Simulation summary

At the r²SCAN level, Sc6CSe3S2 (C2/m) shows a Sc 3d PDOS per atom integrated over occupied states of 1.9, a band center ε_3d − EF of occupied Sc states of -3.35 eV, a C 2p PDOS per atom integrated over occupied states of 3.5, a band center ε_2p − EF of occupied C states of -2.98 eV, a Se 4p PDOS per atom integrated over occupied states of 4.8 and a band center ε_4p − EF of occupied Se states of -4.62 eV.
According to r2SCAN+SOC, chlorine trifluoride (Pnma, No. 62) has a magnitude of the valence-band spin splitting of 0.00 meV, a valence-band linear Rashba/Dresselhaus spin-splitting coefficient of 0.00 eV Å, a CB spin splitting of 0.00 meV and a conduction-band spin-splitting coefficient α of 0.00 eV Å.
According to r²SCAN, VMn2CoIr2Ga2 (P-4m2, No. 115) has a N_3d(EF) of V in states/(eV·V atom) of 0.69, a N_3d(EF) of Mn in states/(eV·Mn atom) of 0.35, a N_3d(EF) of Co in states/(eV·Co atom) of 0.51, a N_5d(EF) of Ir in states/(eV·Ir atom) of 0.45, a N_4s(EF) of Ga in states/(eV·Ga atom) of 0.029 and a N_4p(EF) of Ga in states/(eV·Ga atom) of 0.16.
According to HSE06, Cs2Rb2PtO4 (C2/m, No. 12) has a calculated minimum vertical gap between the valence and conduction bands of 1.48 eV.
According to r²SCAN, Mg2Pt2Ga (C2/c, No. 15) has a total DOS at the Fermi energy calculated with SOC of 0.23 per eV per atom.
At the r²SCAN level, SrYPt2 (P4/mmm, No. 123) shows a ħω_p of 5.46 eV, a root-mean-square Fermi velocity of 7.68 ×10⁵ m/s, a bulk resistivity × electron mean free path of 13.4 ×10⁻¹⁶ Ω m², a lowest free-carrier plasma energy of 5.28 eV, a largest principal plasma frequency of 5.54 eV and a ρλ product along the best axis of 13.3 ×10⁻¹⁶ Ω m².
At the r2SCAN+rVV10 level, La6Ge3I5 (C2/m, No. 12) shows a bulk modulus of 32 GPa.
At the r2SCAN shifted to the HSE06 gap level, Li2RuTeO6 (Pnn2, No. 34) shows a calculated absorption threshold measured from the band-gap energy of 0.04 eV, a direct absorption onset at α = 10 μm⁻¹ of 1.80 eV and an ideal solar cell efficiency for a 0.5 μm thick absorber with direct absorption only of 23.8 %.
According to r²SCAN, CePt (Cmcm) has a magnitude of the Ce spin magnetic moment with spin-orbit coupling of 0.88 μB and a net spin moment with SOC of 1.00 μB per formula unit.
At the r²SCAN level, IrPdZn5 (P4/mmm, No. 123) shows a minimum Ir–Zn interatomic distance of 2.54 angstrom, a first-neighbor distance r(Zn–Zn) of 2.60 angstrom and a minimum Pd–Zn interatomic distance of 2.63 angstrom.
At the r²SCAN level, Y2Pt4GaGe3 (P-4m2, No. 115) shows an interband part of Im ε(ω) at a photon energy of 0.5 eV of 64, an interband part of Im ε(ω) at a photon energy of 0.75 eV of 38, an interband part of Im ε(ω) at a photon energy of 1 eV of 27, an interband part of Im ε(ω) at a photon energy of 1.25 eV of 23, an interband part of Im ε(ω) at a photon energy of 1.5 eV of 17 and an interband part of Im ε(ω) at a photon energy of 2 eV of 11.
According to r²SCAN, BaLuSi4N7 (P63mc) has a Ba 5p PDOS per atom integrated over occupied states of 5.9, a VBM-referenced center of mass of the occupied Ba 5p partial DOS of -11.28 eV, a Lu 5d PDOS per atom integrated over occupied states of 1.4, a VBM-referenced center of mass of the occupied Lu 5d partial DOS of -3.18 eV, a Lu 4f PDOS per atom integrated over occupied states of 14 and a VBM-referenced center of mass of the occupied Lu 4f partial DOS of -2.46 eV.
At the r²SCAN level, Ca2LaIrO6 (P2_1/c, No. 14) shows a calculated energy band gap of 0.00 eV.
At the r²SCAN level, Mn2Pd9Ag (P4/mmm) shows a minimum Mn–Pd interatomic distance of 2.74 angstrom, a first-neighbor distance r(Pd–Pd) of 2.75 angstrom and a minimum Pd–Ag interatomic distance of 2.77 angstrom.
According to r²SCAN, Ca2Ni12Si7 (P-6, No. 174) has a spectral width of the indefinite-permittivity range of 0.00 eV and an average interband ε₂ between 800 and 2500 nm of 47.
According to r²SCAN, cubic Laves phase PuRh2 has a magnetic moment per atom of 1.62 μB per atom.